{"formula": "Fe3Ir4", "sg": "No. 139", "xc": "SOGGA", "total magnetic moment per atom [μB per atom]": 0.95}
{"formula": "PbCdSSe", "sg": "No. 10", "xc": "r²SCAN", "V/N [Å³/atom]": 24.9}
{"formula": "PbZn4Se2Te3", "sg": "I-4m2", "xc": "PET-OMat-S (machine-learned potential)", "remark": "without LO-TO splitting", "top zone-centre optical mode [1/cm]": 202}
{"formula": "Fe3Co2Ni7", "sg": "C2", "xc": "MEAM (force field)", "V/N [Å³/atom]": 11.2}